Relaxed structures from a DFT study of one CO molecule in amorphous TiSi2O6

They can include metastable forms, forms that only their symmetry keeps from distorting, and reference structures, such as a clean host or a free molecule. Many lattices were held, and may come from another functional. Learned potentials proposed many of the starting structures, and made any amorphous part.

A cell of the film with one added CO (1 C, 73 O, 24 Si and 12 Ti atoms), relaxed in r2SCAN+rVV10:
110
Lattice="11.8276 0.0643 -0.23 0.0642 11.7037 0.0183 -0.2289 0.0183 12.0015" pbc="T T T"
Ti 2.169 4.872 0.006
Si 2.799 9.707 0.133
O 10.528 4.484 0.208
O 2.472 11.276 0.307
O 6.589 0.169 0.388
O 6.846 8.148 0.364
Ti 5.289 3.969 0.629
O 9.144 0.401 0.919
O 4.016 6.939 1.123
O 6.289 5.312 1.365
O 2.243 1.919 1.501
C 10.175 8.441 1.464
O 11.194 8.941 1.463
O 2.568 9.011 1.609
Si 7.747 11.727 1.61
Si 1.971 0.336 1.652
O 2.183 4.525 1.791
O 0.374 0.123 1.863
Ti 10.672 1.103 1.881
O 4.476 3.188 2.03
Ti 10.281 4.503 2.013
Ti 6.95 8.63 2.086
O 7.78 10.241 2.229
Si 2.874 3.157 2.336
Si 3.702 8.055 2.276
O 10.807 2.834 2.365
O 5.159 8.828 2.404
O 8.557 4.717 2.51
Si 7.181 5.551 2.716
O 7.339 1.082 2.768
O 7.518 7.131 2.918
O 2.924 11.482 2.896
O 11.306 5.648 2.987
O 10.048 0.483 3.48
O 3.311 7.539 3.751
O 2.644 2.97 3.911
O 5.231 0.101 3.971
O 6.351 5.09 4.029
Si 6.52 1.064 4.163
Si 3.762 11.366 4.268
O 0.62 1.384 4.529
O 10.694 8.106 4.513
O 6.162 2.573 4.556
Ti 11.021 6.308 4.647
O 0.332 10.378 4.768
Ti 11.17 0.304 4.867
O 3.64 9.886 4.885
Si 2.055 1.948 5.006
Si 3.768 8.292 5.127
Si 6.226 4.027 5.235
O 3.074 0.724 5.298
O 9.576 5.446 5.276
O 7.4 0.497 5.405
Si 11.27 9.355 5.356
O 5.317 7.959 5.498
O 10.127 10.395 5.919
O 4.846 4.177 6.083
O 0.49 6.065 6.139
O 7.467 4.24 6.277
O 2.865 7.756 6.349
O 1.832 2.728 6.367
O 6.303 10.144 6.486
Si 8.97 4.761 6.619
O 10.884 0.997 6.675
Si 6.137 8.582 6.749
O 0.301 8.702 6.826
Si 6.946 11.573 6.827
O 7.56 7.825 6.929
O 9.9 3.516 7.058
Ti 1.33 7.305 7.184
O 5.717 0.774 7.469
Ti 10.034 11.338 7.593
Si 4.55 4.327 7.674
O 9.033 5.879 7.809
O 8.229 11.405 7.794
Si 2.217 2.733 7.922
O 4.969 5.808 8.043
O 2.981 4.167 8.092
Ti 10.842 2.517 8.247
O 5.323 8.37 8.151
O 3.298 1.575 8.33
Si 8.22 7.189 8.287
O 5.364 3.169 8.487
Si 4.908 1.603 8.591
O 10.896 10.082 8.556
O 0.817 2.584 8.693
Si 5.473 6.984 8.986
O 1.297 7.254 9.014
O 10.2 0.926 9.138
O 9.031 8.337 9.056
O 7.04 6.737 9.305
O 10.408 3.498 9.719
Si 10.176 9.243 9.748
O 5.251 1.002 10.057
O 4.641 6.994 10.351
O 11.167 8.171 10.434
O 7.847 1.224 10.513
Si 0.909 7.715 10.524
Ti 9.474 0.57 10.837
O 9.636 10.424 10.755
O 1.678 9.07 10.971
Si 6.362 1.297 11.194
Si 10.993 3.403 11.225
O 0.764 3.645 11.426
O 1.275 6.507 11.535
O 3.66 4.442 11.566
O 10.624 1.859 11.746
O 4.12 9.443 11.719
O 6.121 2.767 11.823
Ti 4.892 7.828 11.913

A cell of the film with one added CO (1 C, 73 O, 24 Si and 12 Ti atoms), relaxed in r2SCAN+rVV10:
110
Lattice="11.8276 0.0643 -0.23 0.0642 11.7037 0.0183 -0.2289 0.0183 12.0015" pbc="T T T"
Ti 2.228 4.863 0.043
Ti 5.114 7.736 -0.018
O 10.608 4.482 0.246
Si 2.825 9.678 0.17
O 2.509 11.248 0.338
O 6.582 0.304 0.486
O 6.818 8.067 0.488
Ti 5.353 4.009 0.659
O 9.166 0.41 0.959
O 3.972 6.895 1.179
O 6.311 5.375 1.409
O 2.312 1.887 1.534
Si 7.705 0.048 1.642
O 2.524 8.977 1.633
Si 2.017 0.309 1.688
O 2.249 4.491 1.824
O 0.419 0.111 1.896
Ti 10.705 1.078 1.917
O 4.553 3.165 2.028
Ti 10.326 4.491 2.045
Ti 6.892 8.639 2.181
O 7.755 10.235 2.206
Si 3.646 8.021 2.319
O 10.809 2.811 2.396
Si 2.954 3.125 2.358
O 8.598 4.751 2.515
O 5.1 8.794 2.488
Si 7.23 5.586 2.75
O 7.411 1.062 2.87
O 2.967 11.443 2.929
O 11.348 5.604 3.047
O 7.574 7.165 2.979
O 10.113 0.456 3.522
O 3.249 7.513 3.794
O 2.754 2.938 3.935
O 5.266 0.085 4.016
O 6.404 5.091 4.049
Si 6.547 1.059 4.237
Si 3.797 11.335 4.308
O 10.804 8.134 4.512
O 0.676 1.423 4.562
O 6.177 2.573 4.606
Ti 11.062 6.329 4.679
O 0.44 10.409 4.833
Ti 11.245 0.321 4.905
O 3.673 9.856 4.929
Si 2.127 1.946 5.037
Si 3.789 8.256 5.146
O 3.106 0.692 5.338
Si 6.268 4.038 5.261
O 9.591 5.538 5.347
O 5.356 7.915 5.447
Si 11.364 9.37 5.385
O 7.4 0.508 5.502
O 10.21 10.402 5.942
O 4.888 4.226 6.102
O 0.524 6.05 6.171
O 7.511 4.246 6.299
O 1.935 2.747 6.392
O 2.927 7.708 6.392
O 6.345 10.088 6.472
O 10.917 1.026 6.694
Si 8.995 4.803 6.669
Si 6.153 8.526 6.722
O 0.372 8.692 6.861
Si 6.97 11.506 6.894
O 7.588 7.807 6.954
O 9.95 3.567 7.085
Ti 1.381 7.278 7.214
O 5.725 0.631 7.6
Ti 10.087 11.349 7.61
Si 4.634 4.292 7.705
O 8.281 11.333 7.824
O 9.021 5.882 7.898
Si 2.276 2.74 7.957
O 3.069 4.159 8.147
O 5.269 8.277 8.068
O 5.16 5.703 8.171
Ti 10.88 2.547 8.262
Si 8.265 7.241 8.334
O 3.322 1.558 8.386
O 5.444 3.088 8.438
O 11.006 10.128 8.566
Si 4.931 1.557 8.65
O 0.857 2.613 8.694
Si 5.515 6.991 9.022
O 1.361 7.205 9.04
O 9.135 8.397 9.028
O 10.215 0.959 9.145
O 7.088 6.912 9.403
O 6.248 10.154 9.72
O 10.466 3.513 9.751
Si 10.29 9.275 9.754
O 5.246 1.094 10.169
O 4.647 7.025 10.367
O 11.241 8.171 10.437
O 7.873 1.201 10.55
Si 0.976 7.689 10.541
C 7.014 10.006 10.548
O 9.81 10.467 10.778
Ti 9.533 0.591 10.857
O 1.76 9.042 10.968
Si 6.41 1.384 11.252
Si 11.06 3.403 11.253
O 0.835 3.629 11.452
O 3.724 4.462 11.589
O 1.317 6.489 11.568
O 10.679 1.859 11.767
O 6.252 2.886 11.831
O 4.16 9.397 11.829

A cell of the film with one added CO (1 C, 73 O, 24 Si and 12 Ti atoms), relaxed in r2SCAN+rVV10:
110
Lattice="11.8276 0.0643 -0.23 0.0642 11.7037 0.0183 -0.2289 0.0183 12.0015" pbc="T T T"
O 10.57 4.522 0.145
Si 2.745 9.758 0.122
O 2.409 11.322 0.297
O 6.567 0.211 0.363
O 6.786 8.238 0.398
Ti 5.291 4.018 0.604
O 9.116 0.46 0.893
O 4.019 7.018 1.129
O 10.116 8.279 1.166
O 6.298 5.356 1.343
C 10.049 7.154 1.275
O 2.237 1.956 1.494
Si 7.661 0.076 1.569
O 2.488 9.04 1.584
Si 1.932 0.381 1.652
O 2.171 4.562 1.746
O 0.336 0.195 1.869
Ti 10.632 1.193 1.852
O 4.468 3.242 2
Ti 10.284 4.647 1.954
Ti 6.847 8.727 2.122
O 7.754 10.293 2.215
O 10.721 2.931 2.28
Si 2.866 3.204 2.312
Si 3.644 8.125 2.272
O 5.067 8.951 2.448
O 8.57 4.82 2.516
O 7.303 1.134 2.742
Si 7.172 5.62 2.701
O 7.476 7.214 2.891
O 2.893 11.499 2.88
O 11.394 5.564 3.088
O 10.015 0.574 3.463
O 3.25 7.594 3.741
O 2.641 3.029 3.888
O 5.199 0.149 3.953
O 6.344 5.146 4.009
Si 6.489 1.115 4.14
Si 3.733 11.403 4.254
O 0.595 1.461 4.499
O 6.129 2.624 4.536
O 10.753 8.118 4.454
Ti 11.048 6.316 4.686
O 0.322 10.434 4.702
Ti 11.156 0.355 4.823
O 3.625 9.93 4.897
Si 2.036 2.008 4.978
Si 3.753 8.33 5.113
Si 6.209 4.079 5.213
O 3.039 0.771 5.269
O 9.56 5.531 5.312
Si 11.286 9.391 5.292
O 7.375 0.544 5.376
O 5.309 7.977 5.443
O 10.13 10.411 5.87
O 4.83 4.244 6.062
O 0.496 6.086 6.198
O 1.833 2.789 6.342
O 7.451 4.274 6.254
O 2.884 7.78 6.352
O 6.34 10.138 6.412
O 10.873 1.019 6.639
Si 8.949 4.792 6.622
Si 6.138 8.584 6.697
O 0.328 8.763 6.77
Si 6.941 11.578 6.785
O 7.546 7.806 6.907
O 9.883 3.539 7.026
Ti 1.335 7.364 7.182
O 5.69 0.733 7.449
Ti 10.031 11.349 7.548
Si 4.549 4.344 7.659
O 8.227 11.415 7.748
O 8.989 5.872 7.849
Si 2.211 2.754 7.898
O 2.987 4.178 8.1
O 4.982 5.809 8.072
O 5.303 8.393 8.09
Ti 10.832 2.531 8.205
O 3.285 1.583 8.291
Si 8.198 7.208 8.287
O 5.37 3.158 8.423
O 10.892 10.101 8.527
Si 4.894 1.599 8.553
O 0.808 2.587 8.657
Si 5.45 7.034 8.968
O 1.282 7.302 9.006
O 9.023 8.366 9.025
O 10.181 0.946 9.098
O 7.013 6.815 9.325
O 10.413 3.515 9.676
Si 10.162 9.276 9.724
O 5.231 1.026 10.031
O 4.593 7.09 10.318
O 11.144 8.204 10.425
O 7.828 1.257 10.48
Si 0.887 7.752 10.514
O 9.617 10.463 10.72
Ti 9.459 0.605 10.801
O 1.65 9.113 10.948
Si 6.345 1.332 11.162
Si 11.01 3.421 11.179
O 0.787 3.651 11.367
O 3.669 4.512 11.542
O 1.255 6.542 11.523
O 10.624 1.884 11.705
O 4.075 9.514 11.735
O 6.104 2.806 11.785
Ti 4.854 7.901 11.889
Ti 1.932 4.916 11.962

A cell of the film (72 O, 24 Si and 12 Ti atoms), relaxed in r2SCAN+rVV10:
108
Lattice="11.8276 0.0643 -0.23 0.0642 11.7037 0.0183 -0.2289 0.0183 12.0015" pbc="T T T"
Ti 5.126 7.834 -0.068
Ti 2.18 4.891 0.012
Si 2.798 9.729 0.139
O 10.553 4.502 0.215
O 2.478 11.299 0.319
O 6.601 0.19 0.408
O 6.833 8.197 0.421
Ti 5.304 3.996 0.641
O 9.156 0.428 0.93
O 4.033 6.976 1.159
O 6.308 5.341 1.373
O 2.254 1.932 1.53
O 2.54 9.025 1.608
Si 7.765 11.746 1.626
Si 1.982 0.348 1.673
O 2.192 4.542 1.797
O 0.386 0.13 1.882
Ti 10.685 1.119 1.893
O 4.488 3.214 2.038
Ti 10.307 4.522 2.019
Ti 6.907 8.681 2.143
O 7.802 10.255 2.239
Si 3.681 8.094 2.3
O 10.818 2.85 2.37
Si 2.887 3.179 2.35
O 8.583 4.76 2.511
O 5.121 8.893 2.463
Si 7.205 5.587 2.72
O 7.355 1.095 2.788
O 7.537 7.173 2.916
O 2.939 11.484 2.91
O 11.335 5.654 2.999
O 10.063 0.51 3.496
O 3.281 7.577 3.773
O 2.665 3.004 3.927
O 5.242 0.127 3.989
O 6.382 5.121 4.036
Si 6.534 1.087 4.182
Si 3.774 11.385 4.287
O 0.632 1.427 4.541
O 10.732 8.144 4.501
O 6.185 2.601 4.566
Ti 11.044 6.345 4.644
O 0.363 10.42 4.787
Ti 11.189 0.338 4.882
O 3.658 9.913 4.924
Si 2.07 1.981 5.019
Si 3.774 8.314 5.148
Si 6.256 4.057 5.242
O 3.082 0.751 5.306
O 9.596 5.496 5.288
O 7.41 0.519 5.427
Si 11.296 9.388 5.358
O 5.325 7.959 5.495
O 10.15 10.421 5.927
O 4.878 4.209 6.095
O 0.508 6.095 6.14
O 7.5 4.263 6.281
O 1.857 2.757 6.384
O 2.887 7.776 6.381
O 6.349 10.129 6.466
Si 9.002 4.79 6.625
O 10.902 1.022 6.69
Si 6.16 8.572 6.743
O 0.321 8.731 6.831
Si 6.964 11.564 6.837
O 7.577 7.807 6.928
O 9.938 3.546 7.054
Ti 1.339 7.329 7.197
O 5.715 0.729 7.492
Ti 10.054 11.357 7.606
Si 4.589 4.326 7.69
O 9.062 5.891 7.831
O 8.247 11.404 7.805
Si 2.241 2.746 7.939
O 3.022 4.171 8.117
O 5.028 5.791 8.091
O 5.344 8.367 8.145
O 3.309 1.575 8.343
Ti 10.862 2.54 8.251
Si 8.251 7.206 8.296
O 5.398 3.145 8.475
Si 4.92 1.587 8.601
O 10.929 10.114 8.576
O 0.838 2.602 8.705
Si 5.51 6.998 9.005
O 1.287 7.267 9.025
O 9.067 8.367 9.038
O 10.205 0.955 9.144
O 7.079 6.778 9.335
O 10.426 3.519 9.724
Si 10.196 9.271 9.761
O 5.256 1.005 10.077
O 4.67 7.024 10.365
O 7.852 1.247 10.526
Si 0.916 7.736 10.536
O 11.178 8.204 10.465
Ti 9.483 0.596 10.843
O 9.64 10.454 10.756
O 1.697 9.092 10.963
Si 6.369 1.313 11.209
Si 11.012 3.419 11.23
O 0.785 3.659 11.429
O 1.295 6.531 11.545
O 3.677 4.475 11.58
O 4.125 9.466 11.748
O 10.643 1.876 11.752
O 6.124 2.786 11.831

A cell of the film with one added CO (1 C, 73 O, 24 Si and 12 Ti atoms), relaxed in r2SCAN+rVV10:
110
Lattice="11.4199 -0.3749 0.1033 -0.3568 11.3142 0.1828 0.1033 0.1897 11.7594" pbc="T T T"
O 1.412 9.624 0.276
O 0.324 4.194 0.422
O 2.998 7.461 0.456
O 4.395 0.828 0.744
O 7.285 3.599 0.652
O 10.279 7.207 0.752
O 9.467 9.67 0.785
O 6.261 10.862 0.79
Si 2.781 9.009 0.858
O 9.129 1.111 0.964
Si 3.638 2.192 1.033
O 5.163 6.003 1.709
O 4.646 3.284 1.761
O 7.853 6.859 1.782
Si 0.643 4.664 1.934
O 2.401 1.827 2.006
O 2.216 5.158 2.02
Ti 9.197 10.9 2.028
Ti 6.83 2.97 2.246
Ti 9.691 6.664 2.409
Si 6.276 11.032 2.422
O 2.766 9.164 2.462
O 6.404 1.267 2.63
O 10.946 5.323 2.555
Ti 3.821 4.738 2.784
O 10.955 -0.097 2.949
O 0.561 3.371 2.935
Ti 6.711 6.323 3.001
O 5.103 10.156 3.043
O 7.715 10.519 2.966
O 8.504 2.92 3.117
Si 1.877 2.524 3.375
O 6.522 4.363 3.513
O 10.219 7.96 3.563
Si 3.649 9.821 3.65
O 3.066 3.484 3.907
O 8.533 5.837 3.9
O 6.384 7.714 4.115
O 4.432 5.73 4.188
O 2.881 11.091 4.246
Ti 8.245 4.119 4.386
Ti 0.078 0.261 4.522
O 1.482 1.493 4.576
O 3.989 8.729 4.809
C 10.549 3.939 5.078
Si 10.645 8.086 5.123
O -0.005 9.883 5.214
Si 5.444 8.208 5.348
O 0.289 7.311 5.453
O 0.084 4.127 5.553
O 10.24 0.503 5.749
Ti 3.239 0.64 5.739
Si 4.154 5.747 5.793
O 2.572 6.01 5.941
O 4.959 0.208 6.055
O 8.097 3.566 6.125
O 9.312 8.074 6.077
O 6.175 9.379 6.213
O 5.088 6.961 6.332
O 3.09 2.277 6.582
O 4.616 4.419 6.568
Si 1.417 6.926 6.567
O 2.095 10.835 7.08
O 2.074 8.222 7.243
Si 5.392 10.446 7.171
Si 10.05 0.424 7.362
Si 4.097 3.167 7.455
Si 8.67 3.28 7.605
O 9.084 1.696 7.737
O 0.693 6.006 7.671
Ti 8.961 8.396 7.827
O 6.81 -0.072 7.924
O 5.34 2.226 7.896
O 9.818 4.377 7.945
Si 2.623 9.557 7.945
O 0.051 1.166 7.985
O 4.245 9.625 8.005
O 9.238 10.235 7.983
O 10.037 7.066 8.486
O 7.385 7.79 8.534
Si 10.715 5.596 8.559
O 7.517 3.368 8.719
O 3.438 3.733 8.842
Ti 6.5 1.4 8.971
O 2.035 9.588 9.446
Si 0.209 1.468 9.569
O 0.526 3.026 9.91
O 5.378 0.501 10.085
O 11.068 5.217 10.095
Si 7.338 7.318 10.111
O 1.29 0.464 10.209
O 10.173 0.761 10.336
Si 4.019 3.924 10.333
O 7.597 5.706 10.278
O 5.592 3.496 10.402
O 10.974 9.087 10.476
Si 1.008 10.159 10.542
O 7.666 1.729 10.556
Ti 7.342 3.934 10.569
O 8.536 8.202 10.75
O 3.977 5.466 10.811
Si 11.167 3.811 10.856
O 5.927 7.625 10.857
O 9.605 3.27 10.974
Si 9.143 1.682 11.165
O 3.201 3.02 11.402
Si 9.866 8.595 11.567
Ti 4.632 6.787 11.827
Si 4.948 11.277 11.773
O 4.134 9.9 11.869

A cell of the film with one added CO (1 C, 73 O, 24 Si and 12 Ti atoms), relaxed in r2SCAN+rVV10:
110
Lattice="11.4199 -0.3749 0.1033 -0.3568 11.3142 0.1828 0.1033 0.1897 11.7594" pbc="T T T"
O 1.363 9.564 0.288
O 2.981 7.439 0.409
O 7.24 3.65 0.555
O 0.285 4.1 0.568
O 4.277 0.783 0.746
O 6.188 10.861 0.695
O 10.226 7.217 0.814
Si 2.764 8.983 0.823
O 9.479 9.704 0.793
O 9.089 1.145 0.952
Si 3.567 2.193 0.973
O 4.61 3.28 1.657
O 5.118 6.01 1.662
O 7.791 6.884 1.786
O 2.313 1.933 1.962
Ti 9.194 10.945 2.016
Ti 6.7 3.021 2.105
Si 0.605 4.658 2.055
O 2.188 5.155 2.077
Si 6.251 11.039 2.319
Ti 9.614 6.626 2.448
O 2.8 9.141 2.426
O 6.39 1.29 2.48
O 10.886 5.325 2.597
Ti 3.826 4.747 2.774
O 7.682 10.536 2.886
O 10.928 -0.062 2.967
Ti 6.633 6.354 2.983
O 5.108 10.173 3.004
O 8.388 3.047 3.05
O 0.562 3.44 3.143
Si 1.89 2.552 3.414
O 6.283 4.356 3.434
O 10.134 7.881 3.636
Si 3.662 9.821 3.617
O 3.151 3.45 3.897
O 8.356 5.752 3.891
O 4.35 5.834 4.144
O 6.368 7.743 4.119
O 2.903 11.098 4.206
Ti 7.931 4.065 4.394
Ti 0.127 0.226 4.513
O 1.528 1.464 4.573
O 3.991 8.755 4.799
C 7.116 1.779 5.034
O 0.059 9.828 5.134
Si 10.659 8.048 5.161
O 7.531 0.747 5.257
Si 5.431 8.218 5.358
O 0.277 7.261 5.512
Ti 3.23 0.61 5.724
O 10.347 0.424 5.805
Si 4.133 5.759 5.757
O 2.555 5.955 5.971
O 4.931 0.16 6.092
O 8.557 3.707 6.088
O 9.37 8.109 6.167
O 5.062 6.962 6.326
O 6.151 9.36 6.262
O 4.665 4.407 6.449
O 3.133 2.262 6.529
Si 1.429 6.904 6.602
O 2.067 10.826 7.078
O 2.112 8.223 7.205
Si 5.372 10.418 7.226
Si 10.138 0.409 7.414
Si 4.151 3.169 7.366
Si 8.865 3.29 7.609
O 9.146 1.675 7.729
O 5.425 2.257 7.78
O 0.786 6.04 7.792
Ti 9.041 8.397 7.918
O 6.788 -0.089 7.977
O 0.122 1.196 8.044
Si 2.597 9.554 7.952
O 10.017 4.287 8.144
O 4.217 9.627 8.071
O 9.319 10.236 8.072
O 7.414 7.845 8.541
O 7.606 3.408 8.62
O 10.06 7.015 8.579
O 3.481 3.732 8.745
Si 10.821 5.587 8.694
Ti 6.495 1.43 8.953
O 1.963 9.566 9.433
Si 0.243 1.482 9.633
O 0.571 3.025 10.015
O 5.301 0.606 10.06
Si 7.324 7.352 10.106
Si 4.042 3.901 10.248
O 11.191 5.245 10.241
O 7.589 5.739 10.23
O 1.285 0.44 10.28
O 5.624 3.486 10.271
O 10.185 0.784 10.355
O 7.683 1.759 10.498
Ti 7.369 3.964 10.457
O 10.933 9.062 10.493
Si 0.968 10.13 10.559
O 3.987 5.432 10.754
O 5.898 7.637 10.825
O 8.502 8.221 10.795
O 9.618 3.3 10.978
Si 11.201 3.807 10.957
Si 9.143 1.716 11.152
O 3.215 2.981 11.296
Si 9.837 8.598 11.61
Si 4.856 11.296 11.717
Ti 4.609 6.767 11.773
O 4.064 9.903 11.77

A cell of the film with one added CO (1 C, 73 O, 24 Si and 12 Ti atoms), relaxed in r2SCAN+rVV10:
110
Lattice="11.4199 -0.3749 0.1033 -0.3568 11.3142 0.1828 0.1033 0.1897 11.7594" pbc="T T T"
O 0.29 4.015 0.489
O 6.264 10.809 0.482
O 4.383 0.768 0.647
O 3.143 7.574 0.638
O 7.301 3.602 0.666
Si 2.82 9.156 0.695
O 9.74 9.728 0.705
O 10.198 7.175 0.751
O 9.16 1.109 0.917
Si 3.608 2.125 0.952
O 4.636 3.172 1.715
O 5.13 5.859 1.679
O 7.784 6.818 1.759
O 2.324 1.81 1.889
Ti 9.339 10.913 1.947
Si 0.572 4.528 1.996
O 2.161 5.014 2.031
Si 6.387 10.932 2.109
Ti 6.715 2.912 2.169
O 2.797 9.668 2.225
O 6.504 1.15 2.366
Ti 9.611 6.566 2.384
O 10.837 5.192 2.526
C 1.272 7.649 2.671
O 7.801 10.374 2.665
Ti 3.782 4.629 2.783
O 5.266 10.017 2.764
O 10.969 -0.124 3.023
Ti 6.626 6.271 2.955
O 0.53 3.283 3.056
O 8.355 2.9 3.169
Si 1.865 2.399 3.34
Si 3.803 10.07 3.432
O 6.293 4.282 3.525
O 1.819 7.398 3.636
O 10.075 7.805 3.63
O 3.688 0.161 3.841
O 8.393 5.716 3.849
O 3.093 3.32 3.876
O 4.234 5.747 4.131
O 6.27 7.652 4.062
Ti 7.957 4.064 4.4
O 1.529 1.326 4.53
Ti 0.05 0.177 4.603
O 3.964 8.953 4.613
Si 10.482 7.979 5.192
Si 5.322 8.274 5.232
O -0.115 9.759 5.215
Ti 3.369 0.738 5.61
O 0.043 7.175 5.626
Si 4.006 5.78 5.74
O 10.174 0.453 5.769
O 2.413 5.873 5.956
O 5.043 0.278 6.072
O 8.301 3.609 6.131
O 9.15 8.058 6.136
O 6.129 9.37 6.131
O 4.827 7.088 6.226
O 3.207 2.306 6.549
O 4.641 4.51 6.5
Si 1.333 6.889 6.58
O 2.121 10.84 6.79
O 2.089 8.245 6.978
Si 5.402 10.436 7.134
Si 9.983 0.397 7.381
Si 4.21 3.227 7.397
Si 8.788 3.302 7.623
Si 2.586 9.58 7.716
O 8.97 1.65 7.776
O 5.534 2.363 7.769
O 0.786 6.13 7.885
Ti 8.918 8.365 7.902
O 4.199 9.644 7.912
O 11.417 0.833 8.045
O 10.034 4.267 7.996
O 9.224 10.209 8.033
O 6.482 11.171 8.097
O 9.941 6.971 8.525
O 7.33 7.817 8.608
O 7.628 3.495 8.722
Si 10.762 5.578 8.657
Ti 6.631 1.435 8.835
O 3.525 3.746 8.783
O 1.898 9.61 9.17
Si 0.17 1.465 9.531
O 5.352 0.722 9.92
O 0.521 3.003 9.917
O 1.213 0.405 10.137
O 11.089 5.214 10.207
Si 7.333 7.349 10.186
O 10.119 0.769 10.271
Si 4.006 3.989 10.301
O 10.935 8.959 10.343
O 5.617 3.759 10.407
O 7.716 5.769 10.357
Si 0.946 10.094 10.36
O 7.641 1.781 10.518
Ti 7.384 4.003 10.562
O 3.762 5.507 10.808
O 8.469 8.315 10.823
Si 11.168 3.769 10.896
O 5.898 7.56 10.91
O 9.592 3.273 10.958
Si 9.117 1.694 11.126
O 3.239 2.982 11.313
Si 5.284 0.017 11.357
Si 9.889 8.583 11.54
O 4.062 9.981 11.492
Ti 4.59 6.729 11.846
O 1.497 9.693 11.815

A cell of the film with one added CO (1 C, 73 O, 24 Si and 12 Ti atoms), relaxed in r2SCAN+rVV10:
110
Lattice="11.4199 -0.3749 0.1033 -0.3568 11.3142 0.1828 0.1033 0.1897 11.7594" pbc="T T T"
Ti 4.573 6.502 0.216
O 1.371 9.392 0.209
O 7.325 3.632 0.643
O 0.28 4.23 0.555
O 3.109 7.425 0.652
O 10.167 7.275 0.818
O 9.416 9.76 0.808
O 6.174 10.905 0.819
O 4.265 0.756 0.94
Si 2.775 8.984 0.872
O 8.903 1.268 1.089
Si 3.47 2.133 1.121
O 4.4 3.303 1.774
O 5.175 5.922 1.848
O 7.764 6.728 1.89
O 2.178 1.858 2.06
Si 0.565 4.724 2.079
Ti 9.136 10.979 2.06
Ti 7.385 2.829 2.224
O 2.136 5.206 2.187
O 2.713 9.303 2.449
Si 6.242 11.07 2.446
Ti 9.59 6.707 2.462
O 10.853 5.4 2.628
O 6.514 1.319 2.671
Ti 3.758 4.665 2.854
O 10.825 -0.009 3.04
O 7.679 10.499 2.958
O 0.453 3.473 3.129
O 5.079 10.226 3.107
O 8.94 3.024 3.194
Ti 6.639 6.227 3.155
Si 1.747 2.56 3.467
O 6.733 4.145 3.464
O 10.046 8.05 3.589
Si 3.594 9.922 3.657
O 2.995 3.437 4.004
O 8.487 5.875 4.112
O 6.301 7.731 4.124
O 2.865 11.22 4.233
O 4.633 5.545 4.274
Ti 8.323 4.133 4.454
Ti 11.413 -0.101 4.717
O 1.379 1.511 4.662
O 3.907 8.794 4.792
Si 10.561 8.107 5.125
O -0.041 9.881 5.194
O 0.197 7.292 5.348
Si 5.366 8.278 5.342
Ti 3.186 0.767 5.73
Si 4.149 5.776 5.818
O 2.559 6.095 5.777
O 10.218 0.442 5.93
O 4.892 0.306 6.086
O 8.335 3.485 6.148
O 9.295 8.109 6.162
O 6.08 9.459 6.209
O 5.019 7.041 6.334
Si 1.36 6.948 6.43
O 3.014 2.357 6.663
O 4.53 4.516 6.728
O 1.98 10.922 6.979
O 1.926 8.305 7.089
Si 5.286 10.504 7.185
Si 10.036 0.364 7.542
Si 4.024 3.225 7.551
O 0.694 6.005 7.561
Si 8.75 3.225 7.68
Si 2.474 9.627 7.829
O 9.064 1.63 7.915
O 5.286 2.281 7.937
Ti 8.969 8.349 7.926
O 4.095 9.672 7.949
O 6.674 -0.055 8.006
O 9.929 4.266 8.058
O 9.21 10.182 8.149
O 11.442 0.727 8.299
O 10.031 6.981 8.543
Si 10.791 5.546 8.578
O 7.358 7.779 8.576
O 7.517 3.418 8.701
Ti 6.42 1.449 9.029
O 3.38 3.742 8.961
C 3.2 6.686 8.968
O 1.85 9.673 9.31
O 2.412 7.034 9.71
Si 0.209 1.448 9.767
O 0.562 3 10.07
O 11.226 5.199 10.106
O 5.277 0.64 10.193
Si 7.283 7.322 10.154
O 7.575 5.72 10.309
O 1.267 0.425 10.416
O 5.584 3.44 10.409
Si 3.994 3.817 10.449
O 10.87 9.104 10.495
Si 0.937 10.111 10.547
O 10.185 0.786 10.588
O 7.67 1.777 10.553
Ti 7.317 3.95 10.556
O 8.441 8.246 10.813
Si 11.208 3.832 10.948
O 5.866 7.571 10.905
O 9.626 3.325 11.017
O 3.984 5.294 11.1
Si 9.102 1.768 11.251
O 3.145 2.825 11.399
Si 9.777 8.654 11.613
O 4.055 9.925 11.815
Si 4.837 11.325 11.845
